Computed values

| Compound | Space group | Method | Result |
|---|---|---|---|
| Ga₆P₅Sb | P3m1, #156 | DFT (r2SCAN) | volumetric mass density 4.458 g/cm3; average nearest-neighbour interatomic distance 2.385 angstrom; cell parameter a 3.921 angstrom; unit-cell parameter c 19.45 angstrom; ⟨d⟩ from the Ga site to its 4 NNs 2.413 angstrom |
| BaSr₂S₃ | P3̄m1, #164 | DFT (r2SCAN) | volumetric mass density 3.852 g/cm3; average nearest-neighbour interatomic distance 3.066 angstrom; cell parameter a 4.359 angstrom; unit-cell parameter c 10.71 angstrom; ⟨d⟩ from the S site to its 6 NNs 3.086 angstrom |